## Cd3Hg3SeTe5 (space group Cm, no. 8), S substituting for Te (S_Te) (site 4 of 5), dopant: S, 20%
HSE06 hybrid DFT results
calculated largest energy gap near the Fermi level: 0.489 eV
calculated E_gap (HOMO-LUMO): 0.489 eV

## RuOsTe4 (space group P2/m, no. 10)
DFT (PBEsol) results
calculated largest energy gap near the Fermi level: 0.386 eV
calculated E_gap (HOMO-LUMO): 0.386 eV

## GeS2 (space group I-42d), W substituting for Ge, 1 in 10
HSE06 hybrid DFT results
calculated largest energy gap near the Fermi level: 1.613 eV
calculated E_gap (HOMO-LUMO): 1.436 eV
measured: undoped GeS2 (amorphous): optical gap = 3.2 eV (298 K, approximate)

## ordered Sr0.5Ca0.5Te2 (space group P4/nbm, no. 125), neutral vacancy on the Ca sublattice (V_Ca), supercell size: 24 atoms
HSE06 hybrid DFT results
calculated largest energy gap near the Fermi level: 0.682 eV
calculated E_gap (HOMO-LUMO): 0.000 eV